DFT results

compound & symmetry & case & method & calculated band-gap energy [eV] & measured \\
\hline
MnFe2 & Fmmm, orthorhombic & -4.5% biaxial strain parallel to (001), zero out-of-plane strain & DFT-PBEsol & 0.00 & - \\
anatase (TiO2) & - & -3% biaxial strain parallel to (110), zero out-of-plane strain & GW (G0W0 from PBE) & 3.61 & unstrained TiO2 (anatase, I41/amd): band gap 3.26 eV \\
ZrNb5N6 & Cmmm, orthorhombic & at a pressure of 12 GPa & WC & 0.00 & - \\
MgPbZn3S5 & R3m, rhombohedral & at the lattice parameters of MgCdZn3S5 & DFT (LDA) & 0.92 & - \\
Cd4SiS6 & Cc & +5.4% shear strain between [010] and [100] & vdW-DF-cx & 1.42 & unstrained Cd4SiS6 (monoclinic, Cc): band gap 2.75 eV \\
ordered Ge0.5Si0.5O2 & Cmmm, orthorhombic & -0.8% axial strain in the [100] direction & revPBE+D3(BJ) & 3.15 & - \\
BaZn2B2 & I4/mmm, tetragonal & - & LDA (VWN) & 0.00 & - \\
L12 Ni3Fe & - & -4.5% biaxial strain parallel to (001), zero out-of-plane strain & DFT-PBE & 0.00 & - \\
In2Al3P2As3 & Imm2, orthorhombic & at the lattice parameters of Ga2Al3P2As3 & DFT-HSE06 & 1.93 & - \\
Ga3PAsSb & Imm2, orthorhombic & - & GW (G0W0 from PBE) & 1.01 & - \\
ordered MgSe0.75Te0.25 & P3m1, trigonal & -0.8% axial strain in the [1-100] direction & GW (G0W0 from PBEsol) & 2.86 & - \\
C & Fd-3m & -0.75% biaxial strain in the (111) plane & DFT-HSE06 & 5.38 & unstrained C (diamond, Fd-3m): band gap 5.5 eV (300 K) \\